{"compound": "lutetium vanadium oxide (LuV2O6)", "space_group": "P-1", "system": "(001) slab, terminated by O over O and V, from the bulk band edges", "method": "HSE06", "ionization potential [eV]": 7.3}
{"compound": "barium zinc arsenide (Ba2ZnAs2)", "space_group": "Ibam", "system": "(110) slab, terminated by Ba over As, from the bulk band edges", "method": "r2SCAN+rVV10", "ionization potential [eV]": 2.4}
{"compound": "SrV2O(PO4)2", "space_group": "Pnma", "system": "(001) surface, ending in O over O and VO2P, from the bulk band edges", "method": "HSE06", "ionization potential [eV]": 7.0}
{"compound": "MnP4", "space_group": "Cc", "system": "(110) surface, ending in P over P and MnP, from the bulk band edges", "method": "HSE06", "ionization potential [eV]": 5.4}
{"compound": "magnesium cadmium oxide (MgCd2O3)", "space_group": "Cmc2_1", "system": "(310) slab, terminated by O over MgCd2O2, from the bulk band edges", "method": "r2SCAN", "ionization potential [eV]": 6.0}
{"compound": "ordered AgIn0.5Al0.5Se2(101)", "space_group": "I-4", "system": "terminated by Se over In, from the bulk band edges", "method": "r2SCAN+rVV10", "ionization potential [eV]": 5.9}
{"compound": "KSm(SO4)2·H2O(110)", "space_group": "P2_1/c", "system": "terminated by O over KO and KH, from the bulk band edges", "method": "r2SCAN", "remark": "4f levels left out", "ionization potential [eV]": 7.4}
{"compound": "In2S3Si(100)", "space_group": "P-1", "system": "terminated by In over S, from the bulk band edges", "method": "r2SCAN+rVV10", "ionization potential [eV]": 5.0}
{"compound": "CaNi(CO3)2", "space_group": "R-3", "system": "(0001) surface, ending in half a plane of Ni over CO3, from the bulk band edges", "method": "HSE06", "ionization potential [eV]": 7.6}
{"compound": "cobalt titanium tungsten oxide (CoTiWO6)", "space_group": "P-31c", "system": "(2-1-14) slab, terminated by a half layer of O over O, a half layer of O and CoTiW, from the bulk band edges", "method": "r2SCAN+U", "ionization potential [eV]": 8.1}
{"compound": "BeBr2", "space_group": "Ibam", "system": "(120) surface, ending in Br over Be2Br2, from the bulk band edges", "method": "r2SCAN+rVV10", "ionization potential [eV]": 7.3}
{"compound": "monoclinic iron orthoniobate(010)", "space_group": "P2/c", "system": "terminated by 2 O over Fe, from the bulk band edges", "method": "r2SCAN+U", "ionization potential [eV]": 7.2}
{"compound": "Sr3Al2O6", "space_group": "I4/mmm", "system": "(001) surface, ending in O over Sr, from the bulk band edges", "method": "r2SCAN", "ionization potential [eV]": 3.6}
{"compound": "strontium iridium phosphide (SrIr2P2)", "space_group": "P3_221", "system": "(10-10) slab, terminated by P over Sr, from the bulk band edges", "method": "r2SCAN", "ionization potential [eV]": 3.3}
{"compound": "ordered Sr0.5Ca0.5TiO3(210)", "space_group": "Pmc2_1", "system": "terminated by O over O, O and SrCaTi2, from the bulk band edges", "method": "HSE06", "ionization potential [eV]": 7.6}
{"compound": "Ti3Ni4Sb4", "space_group": "I-42m", "system": "(001) surface, ending in half a plane of Ni over Sb, from the bulk band edges", "method": "r2SCAN", "ionization potential [eV]": 4.4}
{"compound": "ordered Mg0.5Hg0.25Cd0.25Se(110)", "space_group": "I-42m", "system": "terminated by HgCdSe2 over Mg2Se2, from the bulk band edges", "method": "r2SCAN+rVV10", "ionization potential [eV]": 6.4}
{"compound": "tantalum niobium oxide (TaNbO5)", "space_group": "Cc", "system": "(010) slab, terminated by 2 O over O, from the bulk band edges", "method": "HSE06", "ionization potential [eV]": 8.4}
{"compound": "Al2SiO5", "space_group": "Pnnm", "system": "(010) surface, ending in AlO2 (out of AlO4) over half a plane of Si, 2 O (out of AlO4) and O, from the bulk band edges", "method": "r2SCAN", "ionization potential [eV]": 7.4}
{"compound": "Cu3Cr4(PO4)6", "space_group": "P-1", "system": "(01-1) surface, ending in O over half a plane of O, Cu and PO2, from the bulk band edges", "method": "HSE06", "ionization potential [eV]": 7.7}
{"compound": "MoMn2P12", "space_group": "C2/c", "system": "(001) surface, ending in P over Mn, from the bulk band edges", "method": "r2SCAN", "ionization potential [eV]": 5.0}
{"compound": "barium ruthenium fluoride (Ba2RuF8)", "space_group": "C2/m", "system": "(20-1) slab, terminated by F over F and Ba, from the bulk band edges", "method": "r2SCAN", "ionization potential [eV]": 6.8}
{"compound": "Ag3NO3Se(0001)", "space_group": "R3c", "system": "terminated by a half layer of Ag over 3 O, from the bulk band edges", "method": "r2SCAN", "ionization potential [eV]": 6.1}
{"compound": "Ba2GeSe2S2", "space_group": "P21/m", "system": "(010) surface, ending in Se over Ba2GeS2, from the bulk band edges", "method": "HSE06", "ionization potential [eV]": 5.8}
{"compound": "PdAs2O6 (palladium metaarsenate)", "space_group": "P-31m", "system": "(0001) slab, terminated by a half layer of Pd over 3 O, from the bulk band edges", "method": "r2SCAN", "ionization potential [eV]": 6.0}
{"compound": "Y2AgAuS4", "space_group": "P-6m2", "system": "(0001) surface, ending in half a plane of Ag over S, from the bulk band edges", "method": "r2SCAN+rVV10", "ionization potential [eV]": 5.3}
{"compound": "AlB2BiO6(10-1)", "space_group": "C2", "system": "terminated by O over O, from the bulk band edges", "method": "r2SCAN", "ionization potential [eV]": 8.6}
{"compound": "C12H9I2N3Pb(20-1)", "space_group": "Cc", "system": "terminated by H over H and C2HI, from the bulk band edges", "method": "r2SCAN+rVV10", "ionization potential [eV]": 5.3}
{"compound": "lanthanum magnesium zinc selenide (La2MgZnSe5)", "space_group": "Cmc2_1", "system": "(010) slab, terminated by Se over Se, from the bulk band edges", "method": "HSE06", "ionization potential [eV]": 6.2}
{"compound": "ScWO4", "space_group": "Cmmm", "system": "(111) surface, ending in 2 O over ScW, from the bulk band edges", "method": "r2SCAN+U", "ionization potential [eV]": 5.6}
{"compound": "YPS4 (yttrium thiophosphate)", "space_group": "I4_1/acd", "system": "(213) slab, terminated by S (out of PS) over 2 S (out of Y2S2), S, 2 S, 2 Y (out of Y2S2), P (out of PS) and P3S3, from the bulk band edges", "method": "HSE06", "ionization potential [eV]": 7.2}
{"compound": "lanthanum yttrium oxide (LaY7O12)", "space_group": "C2/c", "system": "(001) slab, terminated by Y4O6 over O, from the bulk band edges", "method": "HSE06", "ionization potential [eV]": 5.8}